Co2CrGa (Fm-3m) by r2SCAN => total magnetic moment per atom 0.78 μ_B/atom; vs observed: saturation moment per atom = 0.752 μB (at 4.2 or 5 K)
orthorhombic Sc$_{2}$Zn$_{3}$Al$_{3}$ (Pmmm) by r2SCAN => ΔE$_{f}$ -0.40 eV per atom